| Compound | Symmetry | Functional | Remark | Result |
|---|---|---|---|---|
| Pd3Pt3Ag2 | P2/m | PET-OMAD-S (machine-learned potential) | - | polycrystalline transverse sound velocity 1.926 km s⁻¹; Debye temperature from elastic constants 261.4 K |
| LiVSeS2 | Cm | AM05 | - | theoretical bandgap energy 0.78 eV |
| MnCr2Se4 (manganese chromium selenide) | P-1 | DFT-HSE06 | - | theoretical bandgap energy 1.20 eV |
| bcc tellurium(VI) fluoride | Im-3m | r2SCAN+D3(BJ) | doubtful: two programs disagree under rev-vdW-DF2 | theoretical minimum direct band gap 5.641 eV |